Relaxed structures from a DFT study of these cases:
- C on O's site with added H near the interface of amorphous Al2O3 on amorphous InGaZnO4
- C on O's site near the interface of amorphous Al2O3 on amorphous InGaZnO4

They can include metastable forms and reference structures, such as a clean host or a free molecule. Learned potentials proposed many of the starting structures, and made any amorphous part.

A periodic cell (Al52CGa20HIn20O157Zn20, charge +5), relaxed in r2SCAN:
271
Lattice="11 0 0 0 11 0 0 0 25.6374" pbc="T T T"
O 0.251 9.865 0.243
Ga 8.274 3.716 0.276
O 7.522 9.44 0.262
In 2.567 3.898 0.454
Zn 6.892 0.222 0.664
Zn 3.509 0.509 0.681
O 5.645 7.168 0.69
In 10.889 6.093 1.038
In 9.376 9.051 1.026
Ga 5.664 5.277 1.058
O 8.952 5.262 1.145
In 3.539 7.463 1.135
O 5.787 3.219 1.161
O 1.356 7.645 1.212
O 3.801 5.32 1.423
O 9.07 2.617 1.575
Zn 10.96 2.829 1.577
O 0.408 0.919 1.733
O 3.267 9.874 1.745
O 3.056 2.146 1.756
Zn 1.404 9.594 1.831
O 0.972 4.405 2.078
O 5.774 0.272 2.399
Ga 5.638 2.106 2.537
O 9.678 7.481 2.52
O 8.757 10.563 2.457
O 6.393 5.58 2.862
Zn 8.42 5.863 2.939
Ga 10.324 0.286 3.05
O 4.235 7.708 3.162
Zn 8.745 2.907 3.408
Ga 2.784 2.017 3.547
O 0.342 9.672 3.499
In 4.225 9.901 3.579
Ga 1.636 4.844 3.692
O 7.046 2.178 3.776
O 4.53 2.73 3.933
Zn 4.986 4.726 3.911
Ga 10.71 7.889 3.981
O 1.022 6.544 4.055
In 7.349 10.934 4.062
In 6.035 7.375 4.271
O 10.049 1.497 4.411
O 9.369 4.458 4.39
Zn 2.862 7.152 4.409
O 2.886 0.462 4.548
O 1.606 3.12 4.537
O 3.237 5.202 4.636
O 5.982 9.439 4.56
O 7.978 6.941 4.897
Zn 1.442 10.038 5.046
O 2.961 8.878 5.245
Ga 5.854 2.495 5.404
Zn 10.729 3.354 5.383
O 6.194 4.33 5.524
O 8.716 10.078 5.483
O 10.701 8.12 5.793
O 6.682 0.949 5.888
In 8.174 5.101 5.975
O 5.204 6.945 6.18
In 9.779 0.598 6.387
In 2.738 3.929 6.402
Zn 2.979 0.768 6.579
O 4.353 2.451 6.602
In 8.681 8.277 6.555
O 0.746 4.596 6.721
O 0.794 10.797 6.707
Zn 0.341 6.497 6.769
O 9.802 2.634 7.002
In 3.863 8.232 7.039
Zn 5.572 5.343 7.29
O 9.358 6.357 7.332
O 4.235 10.392 7.508
In 6.45 10.755 7.503
O 1.733 7.734 7.668
O 2.24 2.226 7.84
O 3.713 5.128 7.789
O 7.343 4.5 7.895
O 7.052 8.787 7.87
Ga 0.824 9.366 7.88
O 8.469 0.459 8.089
Ga 4.255 2.239 8.499
In 8.076 2.572 8.461
In 0.356 3.259 8.51
O 6.072 1.643 8.634
O 10.104 9.181 8.599
Zn 8.716 5.524 8.966
O 4.154 8.21 9.182
O 1.931 9.846 9.36
Ga 3.92 10.077 9.435
O 10.925 1.437 9.59
O 9.517 3.873 9.574
Ga 3.463 5.004 9.595
O 5.561 5.977 9.563
O 1.643 4.429 9.733
Zn 2.13 7.739 9.663
In 6.322 8.009 9.686
Zn 1.661 0.764 9.845
O 3.705 0.905 9.783
In 9.479 0.035 9.893
H 6.134 5.278 9.904
O 4.289 3.386 10.018
O 8.311 7.082 10.147
Ga 9.889 8.092 10.099
O 5.754 10.06 10.289
O 0.38 7.132 10.391
Zn 6.309 0.962 10.462
O 8.118 1.567 10.545
O 3.037 6.324 10.921
O 9.711 9.508 11.31
Ga 3.675 2.19 11.352
In 0.913 5.42 11.388
O 2 1.592 11.607
In 9.32 2.92 11.555
O 3.473 9.296 11.815
Ga 4.146 7.486 11.878
Zn 7.894 6.416 11.99
O 5.984 7.657 12.016
O 5.186 1.261 12.109
O 10.863 3.974 12.334
O 8.069 4.577 12.271
Zn 5.118 10.268 12.283
O 3.79 3.741 12.676
O 10.093 1.259 12.808
Ga 0.94 1.296 13.047
Ga 9.872 9.062 13.122
C 4.993 3.85 13.19
O 8.404 7.851 13.195
Ga 2.304 9.155 13.312
O 0.595 8.248 13.352
O 5.386 4.992 13.492
O 3.349 7.327 13.516
Ga 5.897 2.141 13.624
O 1.156 5.585 13.639
Zn 3.154 5.403 13.687
Ga 6.704 8.306 13.759
O 7.671 2.442 13.87
O 6.235 10.104 13.889
O 1.557 10.777 13.867
Al 8.078 4.198 13.985
Al 0.248 4.074 14.123
O 1.208 2.623 14.238
O 9.563 9.992 14.641
Al 0.708 7.02 14.659
In 9.27 1.111 14.792
O 9.605 3.942 14.791
O 7.522 5.619 14.9
O 3.169 9.271 15.021
O 5.253 1.435 15.219
O 5.73 7.581 15.19
O 4.041 5.776 15.506
O 10.21 7.225 15.524
Al 3.667 7.589 15.46
Al 6.138 10.901 15.534
Al 5.821 5.705 15.648
Al 2.017 10.47 15.656
O 3.098 3.485 15.838
O 1.971 6.873 15.816
O 0.729 4.334 16.033
Al 8.646 6.507 16.036
O 7.747 0.357 16.109
Al 1.45 2.56 16.053
Al 9.873 8.986 16.14
O 2.311 1.052 16.262
O 10.575 1.936 16.308
Al 2.451 5.112 16.253
O 8.186 8.254 16.294
O 0.558 9.64 16.315
Al 4.588 2.734 16.362
O 5.846 4.033 16.424
Al 9.837 3.586 16.666
O 5.532 9.739 16.694
Al 6.521 8.204 16.907
O 8.931 5.135 17.124
O 8.101 2.801 17.175
O 6.656 6.341 17.255
O 3.968 7.72 17.339
Al 7.267 4.328 17.51
O 2.774 10.192 17.623
Al 7.87 1.142 17.719
O 4.342 1.967 17.895
Al 4.25 9.367 17.874
O 1.536 2.603 18.031
O 2.52 5.249 17.978
Al 1.027 9.593 18.041
Al 2.657 1.086 18.13
Al 2.751 6.93 18.417
O 10.153 9.091 18.386
O 10.315 3.499 18.472
O 6.478 0.505 18.607
O 9.336 0.786 18.649
O 1.37 7.978 18.588
Al 10.895 1.788 18.675
Al 1.139 4.312 18.709
O 6.701 8.474 18.668
O 0.894 0.207 18.791
O 0.083 5.747 18.842
Al 7.171 6.753 19.113
O 7.424 4.743 19.237
Al 9.421 5.05 19.185
Al 10.677 7.435 19.24
O 8.914 6.844 19.263
Al 5.145 1.518 19.458
O 4.555 9.359 19.647
Al 9.471 10.276 19.58
O 3.369 0.905 19.845
Al 6.382 9.951 19.795
O 3.446 6.76 20.015
O 5.937 6.382 20.339
O 0.443 1.895 20.432
O 5.996 2.806 20.443
O 1.842 4.239 20.387
O 8.004 10.152 20.474
Al 0.972 0.172 20.7
Al 6.135 4.619 20.784
Al 4.841 7.758 20.792
O 2.092 9.765 20.839
O 5.589 0.359 20.868
O 9.733 4.722 20.905
Al 3.771 10.503 20.939
O 0.096 7.474 20.968
O 10.452 10.316 21.012
Al 2.929 5.469 21.102
Al 1.265 2.972 21.497
O 6.204 8.781 21.454
O 4.364 4.562 21.647
Al 6.597 1.664 21.814
Al 0.022 5.787 21.793
Al 1.665 8.163 21.761
O 3.598 8.228 22.052
Al 7.598 9.618 22.12
O 8.264 2.33 22.249
O 1.783 6.268 22.18
O 7.178 4.839 22.292
Al 8.876 4.178 22.376
O 0.97 0.455 22.515
O 2.656 2.443 22.521
O 0.337 3.927 22.613
O 3.868 10.942 22.746
Al 10.595 10.21 22.83
Al 4.124 3.344 22.909
O 6.996 0.096 23.019
O 9.058 9.063 22.973
O 5.593 2.376 23.129
O 9.752 5.92 23.074
Al 2.446 0.821 23.299
O 0.766 8.845 23.266
Al 6.569 5.741 23.7
O 5.013 6.432 23.654
Al 9.248 7.444 23.738
Al 4.113 7.894 23.678
Al 5.341 10.819 23.74
Al 8.668 1.671 23.863
O 9.986 0.498 24.187
O 9.294 3.509 24.234
O 7.563 7.147 24.217
Al 0.08 3.879 24.312
O 5.328 9.118 24.271
O 4.044 3.455 24.686
O 2.809 8.038 24.841
O 2.133 0.475 24.963
Al 5.696 2.62 25.009
Al 1.026 8.374 24.998
O 6.681 4.595 25.105
O 7.471 1.927 25.186
O 0.987 5.111 25.164
O 10.253 7.633 25.21
Al 6.511 8.188 25.208
O 5.166 0.789 25.252
O 0.614 2.538 25.334
Al 0.422 0.695 25.472

A periodic cell (Al52CGa20HIn20O157Zn20, charge +5), relaxed in r2SCAN:
271
Lattice="11 0 0 0 11 0 0 0 25.6374" pbc="T T T"
Ga 8.31 3.728 0.308
O 7.556 9.472 0.25
O 0.262 9.908 0.265
In 2.602 3.942 0.526
Zn 6.975 0.257 0.677
Zn 3.561 0.505 0.682
O 5.685 7.189 0.689
Ga 5.718 5.305 1.072
O 8.995 5.292 1.101
In 3.576 7.484 1.115
In 9.392 9.066 1.056
O 5.875 3.236 1.167
In 10.953 6.127 1.176
O 1.394 7.701 1.191
O 3.868 5.351 1.43
O 9.107 2.628 1.607
Zn 0.002 2.903 1.627
O 3.135 2.167 1.68
O 3.298 9.858 1.716
O 0.457 0.976 1.763
Zn 1.426 9.625 1.847
O 0.941 4.463 2.23
O 5.811 0.261 2.403
O 8.746 10.631 2.431
Ga 5.729 2.103 2.52
O 9.593 7.533 2.572
O 6.413 5.59 2.885
Zn 8.439 5.805 2.913
Ga 10.318 0.348 3.021
O 4.298 7.71 3.139
Ga 2.853 2.027 3.455
Zn 8.833 2.918 3.471
O 0.297 9.725 3.475
In 4.248 9.887 3.558
O 7.12 2.139 3.783
O 0.985 6.711 3.824
O 4.6 2.742 3.87
Zn 4.927 4.745 3.865
Ga 1.292 4.867 4.011
Ga 10.652 7.982 4.015
In 7.338 10.898 4.067
Zn 2.823 7.137 4.238
O 9.38 4.561 4.261
In 6.037 7.345 4.324
O 2.928 0.446 4.43
O 1.676 2.999 4.433
O 10.075 1.489 4.462
O 3.189 5.215 4.61
O 5.956 9.428 4.626
Zn 1.487 10.118 4.942
O 7.925 6.939 5.067
O 2.906 8.849 5.146
Ga 5.905 2.493 5.343
O 8.681 9.958 5.427
O 6.205 4.321 5.537
Zn 0.157 2.891 5.689
O 10.691 8.163 5.85
In 8.309 5.036 5.94
O 6.784 0.997 5.953
O 0.849 4.825 5.967
O 5.064 6.832 6.173
In 9.728 0.457 6.327
In 2.819 4 6.325
O 4.288 2.343 6.441
Zn 2.863 0.866 6.48
In 8.669 8.209 6.644
O 0.75 10.731 6.631
Zn 0.324 6.489 6.724
In 3.812 8.259 6.919
O 1.713 2.393 7.208
O 9.945 2.434 7.163
O 4.191 10.479 7.25
Zn 5.761 5.375 7.284
O 9.448 6.279 7.388
In 6.413 10.75 7.516
O 1.76 7.606 7.627
Ga 0.785 9.209 7.688
O 7.536 4.369 7.821
O 7.056 8.8 7.895
O 8.492 0.336 8.069
O 4.071 4.334 8.134
Ga 4.554 2.489 8.268
In 8.196 2.484 8.451
O 10.147 8.989 8.6
O 6.185 1.791 8.656
In 0.417 2.672 8.834
Zn 8.732 5.412 9.009
O 4.088 8.332 9.027
O 1.927 9.847 9.11
Ga 3.786 10.308 9.072
O 5.834 6.105 9.214
O 3.5 1.344 9.321
O 9.656 3.694 9.665
Zn 2.284 7.747 9.698
In 6.161 8.114 9.653
Ga 4.39 5.185 9.806
In 9.46 10.788 9.81
O 5.546 10.311 9.86
O 0.102 1.008 10.146
O 1.782 3.752 10.121
Ga 10.044 7.838 10.101
O 8.424 6.944 10.211
O 0.58 6.885 10.349
Zn 6.27 1.08 10.499
O 8.197 1.399 10.503
Ga 3.056 2.54 10.728
O 4.621 3.549 10.713
Zn 1.595 10.862 10.721
O 3.226 6.198 10.864
O 9.884 9.344 11.263
In 1.224 5.24 11.479
In 9.282 2.763 11.613
O 2.868 9.56 11.6
O 2.492 1.283 11.873
Zn 4.681 10.25 11.897
Zn 7.776 6.266 11.977
O 5.617 8.477 12.03
O 5.45 0.993 12.217
O 5.831 5.831 12.168
Ga 4.424 6.977 12.187
Zn 5.579 3.963 12.304
O 0.176 3.014 12.434
O 8.444 4.491 12.438
Ga 9.784 8.855 13.044
Ga 1.152 1.383 13.057
O 8.229 7.819 13.118
O 2.96 3.776 13.281
O 0.508 8.131 13.29
Ga 2.2 9.06 13.261
O 8.423 1.615 13.443
O 0.402 5.389 13.395
O 3.231 7.403 13.424
Ga 6.56 1.317 13.65
Ga 6.628 8.527 13.726
H 3.958 2.082 13.784
O 6.383 3.251 13.808
O 1.358 10.715 13.835
C 3.515 3.035 14.1
Al 0.038 3.78 14.144
Al 7.929 4.101 14.077
O 6.595 10.306 14.192
Al 0.567 6.8 14.453
O 9.568 9.852 14.546
O 0.359 1.975 14.581
O 7.456 5.59 14.944
O 9.426 3.729 15.015
O 3.052 9.25 15.005
In 9.509 0.862 15.058
O 5.756 7.652 15.18
Al 3.589 7.523 15.292
O 5.682 1.346 15.432
O 3.581 3.299 15.364
O 4.127 5.755 15.372
O 1.9 6.712 15.537
O 10.175 7.128 15.48
O 1.091 4.048 15.648
Al 1.937 10.445 15.648
Al 5.817 5.779 15.755
Al 6.399 10.819 15.882
Al 2.557 5.088 15.95
Al 8.615 6.452 16.041
Al 9.868 8.879 16.024
O 2.255 1.085 16.214
Al 1.071 2.342 16.261
Al 4.958 2.617 16.4
O 8.227 8.201 16.384
O 0.427 9.722 16.379
O 8.034 0.199 16.457
O 5.806 4.131 16.628
O 10.392 1.869 16.786
O 5.537 9.668 16.831
Al 9.486 3.449 16.891
Al 6.551 8.181 16.993
O 8.848 5.116 17.2
O 3.852 7.681 17.234
O 6.63 6.368 17.349
O 7.887 2.789 17.424
O 2.719 10.22 17.596
Al 7.17 4.431 17.702
O 2.486 5.177 17.727
O 4.316 1.993 17.883
Al 4.146 9.295 17.858
Al 7.899 1.119 17.979
O 1.518 2.62 18.044
Al 2.654 1.084 18.144
Al 0.963 9.619 18.109
Al 2.705 6.844 18.323
O 1.377 7.965 18.517
O 6.415 0.478 18.637
O 10.278 3.544 18.561
O 10.207 9.12 18.613
Al 1.187 4.332 18.7
O 0.893 0.255 18.841
Al 10.844 1.808 18.809
O 6.757 8.471 18.754
O 0.134 5.762 18.863
O 9.299 0.855 18.978
Al 9.469 5.083 19.299
Al 7.221 6.8 19.262
Al 10.722 7.458 19.3
O 7.455 4.806 19.392
O 8.966 6.85 19.354
Al 5.112 1.523 19.491
O 4.52 9.332 19.629
Al 9.465 10.268 19.746
O 3.368 0.905 19.841
Al 6.35 9.931 19.849
O 3.437 6.71 19.922
O 1.912 4.244 20.354
O 5.919 6.396 20.398
O 0.481 1.935 20.509
O 6 2.807 20.45
O 7.965 10.144 20.552
Al 0.97 0.198 20.78
Al 4.806 7.761 20.765
O 5.556 0.358 20.89
Al 6.128 4.628 20.852
O 2.079 9.778 20.854
O 9.798 4.719 20.993
O 0.136 7.472 21.018
Al 3.765 10.501 20.961
Al 2.958 5.49 21.104
O 10.453 10.359 21.14
Al 1.335 3.022 21.532
O 6.161 8.788 21.473
O 4.379 4.573 21.667
Al 6.602 1.656 21.847
Al 1.668 8.184 21.81
Al 0.073 5.797 21.888
O 3.589 8.216 22.032
O 1.837 6.285 22.2
Al 7.568 9.599 22.189
O 8.268 2.344 22.268
O 7.192 4.864 22.328
Al 8.872 4.199 22.431
O 2.714 2.446 22.526
O 1.003 0.469 22.579
O 0.484 4.011 22.675
O 3.871 10.93 22.772
Al 10.604 10.235 22.929
O 6.974 0.101 23.029
Al 4.146 3.378 22.957
O 9.052 9.074 23.031
O 5.615 2.408 23.145
O 9.786 5.94 23.138
Al 2.479 0.847 23.341
O 0.77 8.852 23.308
O 5.014 6.427 23.647
Al 6.579 5.767 23.733
Al 4.132 7.897 23.666
Al 9.27 7.46 23.805
Al 5.344 10.823 23.77
Al 8.722 1.72 23.883
O 10.006 0.528 24.224
O 9.342 3.531 24.221
O 7.57 7.173 24.224
O 5.348 9.118 24.268
Al 0.126 3.939 24.363
O 4.072 3.481 24.723
O 2.832 8.052 24.824
O 2.159 0.505 24.998
Al 5.729 2.645 25.026
Al 1.046 8.387 25.042
O 6.716 4.617 25.114
O 7.515 1.954 25.191
Al 6.539 8.221 25.225
O 5.212 0.807 25.264
O 1.026 5.146 25.26
O 10.274 7.65 25.268
O 0.626 2.575 25.364
Al 0.455 0.741 25.516

A periodic cell (Al52CGa20HIn20O157Zn20, charge +5), relaxed in r2SCAN:
271
Lattice="11 0 0 0 11 0 0 0 25.6374" pbc="T T T"
O 0.24 9.85 0.243
Ga 8.258 3.703 0.286
O 7.512 9.417 0.264
In 2.552 3.874 0.465
Zn 6.907 0.204 0.7
Zn 3.52 0.475 0.705
O 5.62 7.135 0.689
In 9.366 9.033 1.034
Ga 5.638 5.247 1.083
O 8.927 5.255 1.141
In 10.872 6.074 1.063
O 5.778 3.198 1.171
In 3.519 7.444 1.155
O 1.335 7.632 1.214
O 3.774 5.3 1.431
O 9.055 2.611 1.584
Zn 10.944 2.813 1.595
O 0.389 0.903 1.74
O 3.044 2.12 1.749
O 3.262 9.821 1.736
Zn 1.393 9.588 1.834
O 0.956 4.385 2.087
O 5.74 0.24 2.406
O 8.716 10.566 2.432
Ga 5.607 2.078 2.542
O 9.648 7.46 2.527
O 6.364 5.556 2.879
Zn 8.376 5.856 2.934
Ga 10.286 0.274 3.046
O 4.204 7.675 3.192
Zn 8.704 2.892 3.419
Ga 2.76 1.98 3.539
O 0.307 9.659 3.478
In 4.188 9.874 3.594
Ga 1.627 4.826 3.697
O 7.017 2.136 3.773
O 4.501 2.703 3.928
Zn 4.984 4.688 3.96
O 1.02 6.533 4.028
Ga 10.706 7.872 3.97
In 7.316 10.901 4.072
In 5.968 7.345 4.336
O 10.021 1.499 4.394
O 9.352 4.454 4.376
O 2.842 0.416 4.51
O 1.579 3.087 4.522
Zn 2.851 7.118 4.472
O 5.939 9.417 4.595
O 3.216 5.161 4.664
O 7.911 6.928 4.923
Zn 1.402 10.026 5.035
O 2.922 8.866 5.259
Ga 5.82 2.443 5.421
Zn 10.717 3.353 5.373
O 8.737 10.058 5.434
O 6.167 4.274 5.547
O 10.69 8.113 5.774
O 6.745 0.946 5.914
In 8.154 5.08 5.962
O 5.039 6.862 6.224
In 9.742 0.607 6.36
In 2.73 3.824 6.368
O 4.276 2.241 6.542
In 8.661 8.281 6.541
Zn 2.944 0.731 6.615
O 0.785 4.631 6.683
O 0.751 10.792 6.685
Zn 0.317 6.513 6.768
O 9.824 2.64 7.003
In 3.845 8.299 7.067
O 9.346 6.378 7.325
Zn 5.624 5.384 7.432
O 4.228 10.386 7.512
In 6.42 10.799 7.553
O 1.712 7.746 7.688
O 2.088 2.179 7.831
O 6.987 8.796 7.81
O 3.987 4.407 7.927
O 7.4 4.482 7.858
Ga 0.808 9.386 7.883
O 8.479 0.463 8.094
Ga 4.349 2.511 8.494
In 8.125 2.594 8.46
In 0.376 3.371 8.495
O 6.105 1.755 8.61
O 10.087 9.19 8.595
Zn 8.626 5.57 8.96
O 4.013 8.299 9.256
O 1.876 9.984 9.328
O 5.46 6.04 9.384
Ga 3.863 10.175 9.439
Zn 1.661 0.96 9.634
O 9.571 3.981 9.553
O 1.799 4.528 9.642
In 6.228 7.969 9.597
O 3.736 1.026 9.7
Ga 3.791 5.082 9.712
Zn 2.102 7.753 9.679
O 10.857 1.591 9.761
In 9.504 0.053 9.881
O 8.271 7.122 10.124
Ga 9.869 8.086 10.079
O 5.746 10.108 10.222
O 4.408 3.406 10.265
Zn 6.298 1.045 10.435
O 0.382 7.16 10.432
O 8.131 1.592 10.544
O 3.079 6.319 11.034
Ga 3.687 2.119 11.347
In 0.976 5.385 11.305
O 9.703 9.509 11.295
In 9.417 2.943 11.456
O 2.016 1.503 11.584
O 3.476 9.384 11.84
Zn 7.793 6.384 11.906
Ga 4.146 7.588 11.858
O 5.982 7.708 12.019
O 5.207 1.229 12.134
Zn 5.218 10.246 12.231
O 10.99 3.911 12.312
O 8.166 4.576 12.25
O 10.093 1.318 12.85
O 3.649 3.609 12.901
Ga 0.902 1.193 12.951
Ga 9.857 8.991 13.068
C 4.925 3.809 13.191
O 5.333 4.977 13.235
O 8.398 7.779 13.189
Ga 2.33 9.201 13.339
O 0.619 8.276 13.352
Zn 3.21 5.51 13.536
O 3.389 7.421 13.536
Ga 5.885 2.138 13.64
O 1.191 5.595 13.608
Ga 6.71 8.28 13.763
O 7.652 2.446 13.92
Al 8.085 4.192 13.945
O 6.253 10.081 13.909
O 1.529 10.793 13.923
H 2.309 2.845 14.001
Al 0.262 4.118 14.1
O 1.372 2.615 14.169
Al 0.741 7.02 14.618
O 9.542 9.966 14.565
In 9.206 1.074 14.767
O 9.624 3.998 14.753
O 7.46 5.567 14.9
O 3.145 9.289 15.077
O 5.253 1.421 15.249
O 5.742 7.582 15.225
O 4.058 5.75 15.436
O 10.215 7.193 15.451
Al 3.677 7.594 15.453
Al 6.126 10.876 15.544
Al 5.813 5.715 15.738
Al 1.971 10.449 15.72
O 1.985 6.861 15.797
O 3.091 3.435 15.858
O 0.762 4.309 15.966
Al 8.657 6.464 15.978
Al 9.86 8.95 16.018
O 7.75 0.306 16.128
O 10.586 1.968 16.161
Al 1.422 2.552 16.163
Al 2.479 5.104 16.205
O 2.263 1.039 16.304
O 8.211 8.213 16.291
Al 4.589 2.704 16.404
O 0.486 9.636 16.364
O 5.814 4.029 16.499
Al 9.802 3.56 16.64
O 5.526 9.726 16.722
Al 6.544 8.206 16.927
O 8.102 2.766 17.144
O 8.92 5.115 17.096
O 6.648 6.339 17.291
O 3.964 7.692 17.336
Al 7.277 4.295 17.527
O 2.732 10.161 17.647
Al 7.871 1.113 17.731
O 4.31 1.926 17.926
O 2.513 5.229 17.941
Al 4.222 9.343 17.877
O 1.508 2.593 18.068
Al 0.97 9.567 18.105
Al 2.629 1.044 18.178
Al 2.748 6.904 18.416
O 10.292 3.472 18.451
O 10.177 9.076 18.541
O 6.477 0.498 18.621
O 1.364 7.939 18.589
O 9.341 0.781 18.67
Al 1.153 4.315 18.728
O 6.736 8.47 18.684
O 0.889 0.213 18.835
Al 10.88 1.79 18.785
O 0.076 5.717 18.861
Al 7.18 6.739 19.126
O 7.445 4.699 19.247
Al 9.419 5.018 19.221
O 8.916 6.802 19.294
Al 10.671 7.412 19.282
Al 5.13 1.488 19.485
O 4.551 9.331 19.645
Al 9.464 10.279 19.645
Al 6.378 9.931 19.812
O 3.348 0.871 19.883
O 3.451 6.731 20.011
O 5.938 6.35 20.333
O 1.861 4.226 20.395
O 0.44 1.894 20.498
O 5.989 2.777 20.456
O 7.987 10.171 20.511
Al 0.976 0.159 20.755
Al 6.129 4.59 20.795
Al 4.845 7.729 20.797
O 2.07 9.733 20.849
O 5.573 0.327 20.88
O 9.749 4.67 20.931
O 0.094 7.437 21.004
Al 3.761 10.455 20.968
Al 2.94 5.459 21.121
O 10.435 10.346 21.074
O 6.21 8.75 21.45
Al 1.293 2.976 21.532
O 4.367 4.538 21.652
Al 6.588 1.632 21.834
Al 0.031 5.756 21.836
Al 1.655 8.143 21.788
O 3.603 8.227 22.049
Al 7.587 9.597 22.146
O 1.801 6.258 22.2
O 8.253 2.306 22.26
O 7.167 4.821 22.299
Al 8.855 4.159 22.395
O 2.673 2.422 22.535
O 0.988 0.43 22.559
O 0.388 3.948 22.643
O 3.868 10.915 22.77
Al 4.131 3.332 22.928
Al 10.589 10.198 22.877
O 6.978 0.072 23.034
O 9.047 9.041 22.995
O 5.593 2.36 23.143
O 9.736 5.897 23.087
Al 2.462 0.809 23.334
O 0.757 8.822 23.285
O 4.996 6.404 23.626
Al 6.551 5.718 23.712
Al 4.102 7.87 23.684
Al 9.231 7.42 23.756
Al 5.336 10.79 23.771
Al 8.666 1.66 23.878
O 9.98 0.486 24.203
O 9.291 3.492 24.23
O 7.545 7.122 24.227
Al 0.073 3.873 24.333
O 5.321 9.087 24.28
O 4.039 3.438 24.7
O 2.799 8.006 24.846
O 2.137 0.465 24.994
Al 5.692 2.602 25.025
Al 1.017 8.345 25.018
O 6.663 4.569 25.108
O 7.469 1.91 25.198
O 0.973 5.106 25.183
O 10.237 7.612 25.223
Al 6.499 8.163 25.227
O 5.168 0.769 25.27
O 0.607 2.526 25.343
Al 0.422 0.682 25.489
